First-principles data

formula & case & functional & remark & result \\
\hline
N2 adsorbed on Mo(110) precovered with 1.1 PhMe per nm² & A = 1.75 nm² & optB88-vdW//rev-vdW-DF2 & the same calculation in rev-vdW-DF2 missed its lab check on clean surfaces & adsorption energy (negative if bound) -1.51 eV \\
Rh(acac)(CO)2 on the Zn-precovered Rh(111) slab, 15.9 Zn nm⁻² & 1.57 nm² cell, acac: acetylacetonate & optB88-vdW//rev-vdW-DF2 & the same calculation in rev-vdW-DF2 missed its lab check on clean surfaces & adsorption energy (negative if bound) -1.07 eV \\
dicobalt hexacarbonyl tert-butylacetylene adsorbed on amorphous HfO2 with 6.7 F per nm² & intact molecule, surface coverage 0.84 nm^-2 & r²SCAN+rVV10 & not checked against measurements; one small patch, and a learned potential made the glass; the surface is metastable, as it has a lower form & adsorption energy (negative if bound) -1.45 eV \\
Zn(C2H5)2 adsorbed on Ru(0001) precovered with 5.9 Cl per nm² & 1.02 nm² cell & rev-vdW-DF2 & this method missed its lab check on clean surfaces; an adsorbed state may be short-lived; only a state on top of the layer, and a chemisorbed one may have been missed & adsorption energy (negative if bound) -0.49 eV \\
WBr5 adsorbate on a tetragonal WSi2(112) slab with Si termination and a pre-existing Si adlayer of 14.5 atoms/nm² & A = 1.24 nm² & RPBE//rev-vdW-DF2 & the same calculation in rev-vdW-DF2 missed its lab check on clean surfaces; it may split as it lands; the search may have missed a lower arrangement of the layer & adsorption energy (negative if bound) -1.50 eV; change in adsorption energy from the clean surface (positive if weaker) 0.24 eV \\
CF4 adsorbed on GaN(0001), with NH2 on three in four of the top Ga atoms and NH3 on the rest & coverage 0.95 per nm², intact & rev-vdW-DF2//r²SCAN+rVV10 & not checked against measurements; the slab has an unscreened polarization field & adsorption energy (negative if bound) -0.15 eV \\
SiMe3(NHSiMe3) adsorbed on bare bixbyite Y2O3(111) & intact molecule, surface coverage 0.52 nm^-2 & rev-vdW-DF2//r²SCAN+rVV10 & not checked against measurements & adsorption energy (negative if bound) -1.32 eV \\
HI* on Al-terminated NiAl(100) & - & RPBE//rev-vdW-DF2 & the same calculation in rev-vdW-DF2 missed its lab check; some starts fell apart, so it may be short-lived & adsorption energy (negative if bound) 0.02 eV \\
C2H4 on Si0.5Ge0.5(100) with mixed Si–Ge dimers, OH on the Si end and H on the Ge end, on alternate sides of the row & intact molecule, surface coverage 0.82 nm^-2 & RPBE-D3//r²SCAN+rVV10 & not checked against measurements; one random arrangement of the alloy; at best metastable, as a reacted form is lower in r2SCAN+rVV10 & adsorption energy (negative if bound) -0.33 eV \\
Hf(NEtMe)4 adsorbed on fluorinated β-Ga2O3(010), with 2.9 terminal F and 8.7 bridging F per nm² & intact molecule, surface coverage 0.49 nm^-2 & HSE06-D3//r²SCAN+rVV10 & not checked against measurements; the surface is metastable, as it has a lower form; a bond of the surface opens & adsorption energy (negative if bound) -3.65 eV \\
MoO2Cl2/H-diamond(111) adsorption system (one H per top C atom) & intact molecule, surface coverage 1.14 nm^-2 & RPBE-D3//r²SCAN+rVV10 & not checked against measurements; the gap nearly closes, so it's sensitive to the cell and method & adsorption energy (negative if bound) -0.43 eV \\
WF6/α-quartz SiO2(0001) (9.7 F nm⁻²) & intact molecule, surface coverage 0.70 nm^-2 & ωB97M-V//r²SCAN+rVV10 & not checked against measurements & adsorption energy (negative if bound) -0.28 eV \\
Co(iPr-dad)2 adsorbed on Si-terminated CoSi2(111) precovered with 5.4 Cl per nm² & 1.49 nm² cell, iPr-dad: 1,4-diisopropyl-1,4-diazabutadiene & r²SCAN+rVV10//rev-vdW-DF2 & the same calculation in rev-vdW-DF2 missed its lab check on clean surfaces & adsorption energy (negative if bound) -1.47 eV; change in adsorption energy from the clean surface (positive if weaker) -0.03 eV \\
RuO4 on hydroxylated wz-ZnO(0001) with 5.6 nm⁻² bridging OH & intact molecule, surface coverage 0.92 nm^-2 & RPBE-D3//r²SCAN+rVV10 & not checked against measurements; the gap nearly closes, so it's sensitive to the cell and method; the slab has an unscreened polarization field; a bond of the surface opens & adsorption energy (negative if bound) -1.09 eV \\
Ir(EtCp)(cod) adsorbed on Ir(211) precovered with 7.7 O per nm² & 1.82 nm² cell, cod: 1,5-cyclooctadiene & RPBE//rev-vdW-DF2 & the same calculation in rev-vdW-DF2 missed its lab check on clean surfaces & adsorption energy (negative if bound) -0.37 eV \\
PtF6 adsorbate on the Si-terminated (011) surface of PtSi (axis setting b < a < c) precovered with 17.7 Pt atoms per nm² & A = 1.58 nm² & rev-vdW-DF2 & this method missed its lab check on clean surfaces & adsorption energy (negative if bound) -3.71 eV \\
HCN adsorbed on silicon-terminated TaSi2(10-12) after deposition of 7.9 at./nm² of silicon & A = 1.53 nm² & r²SCAN+rVV10//rev-vdW-DF2 & the same calculation in rev-vdW-DF2 missed its lab check on clean surfaces & adsorption energy (negative if bound) -1.69 eV; change in adsorption energy from the clean surface (positive if weaker) 0.53 eV \\
Ru(chd)(CO)3 adsorbed on Ru/Si-terminated CsCl-type RuSi(110) & chd: 1,3-cyclohexadiene & rev-vdW-DF2 & this method missed its lab check & adsorption energy (negative if bound) -1.83 eV; formation energy (against Ru(s), CH4(g), H2O(g) and H2(g)) 10.18 eV \\
Al(CH3)2Cl adsorbed on Al-terminated γ-TiAl(110) precovered with 4.4 N(CH3)2 per nm² & A = 1.37 nm² & r²SCAN+rVV10//rev-vdW-DF2 & the same calculation in rev-vdW-DF2 missed its lab check on clean surfaces; the slab's lower magnetic state isn't used & adsorption energy (negative if bound) -0.57 eV \\
AlCl3 adsorbed on (110)-oriented, Al/Ir-terminated IrAl after prior adsorption of 7.8 Cl atoms per nm² & A = 1.02 nm² & rev-vdW-DF2 & this method missed its lab check on clean surfaces; an adsorbed state may be short-lived; it may split as it lands & adsorption energy (negative if bound) 0.83 eV; change in adsorption energy from the clean surface (positive if weaker) 2.91 eV \\
SiMe3(NMe2) adsorbed on bare TiC(100) & coverage 0.82 per nm², intact & r²SCAN+rVV10 & this method missed its lab check & adsorption energy (negative if bound) -1.09 eV \\
AlI3 on the Al/Sc-terminated (111) facet of Al3Sc after preadsorption of 3.0 Cp rings per nm² & A = 2.03 nm² & r²SCAN+rVV10//rev-vdW-DF2 & the same calculation in rev-vdW-DF2 missed its lab check on clean surfaces; an adsorbed state may be short-lived; may include a further rebuilding of the surface & adsorption energy (negative if bound) -1.16 eV \\
BF3 adsorbed on the clean GaAs(110) surface & intact molecule, surface coverage 0.74 nm^-2 & HSE06-D3//r²SCAN+rVV10 & the same calculation in r2SCAN+rVV10 missed its lab check & adsorption energy (negative if bound) -0.46 eV \\
Pt(MeCp)Me3 adsorbed on Si(111), with one CH3 on each top Si atom & intact molecule, surface coverage 0.87 nm^-2 & rev-vdW-DF2//r²SCAN+rVV10 & not checked against measurements & adsorption energy (negative if bound) -0.42 eV \\